Simulation summary

With rev-vdW-DF2, we obtain for TiWS₂Se₂ in No. 156 an a-axis lattice constant of 3.348 Å, a c of 12.18 Å, a calculated density of 6.376 g/cm^3, a mean nearest-neighbor separation of 2.462 Å, a distance from selenium to the closest atom in its first coordination shell of 2.547 Å and a longest Se bond length in the first coordination shell of 2.576 Å.

Calculations on Mg2Pb4S5Se in P3m1 with HSE06@PBE yield a calculated minimum direct band gap of 2.220 eV.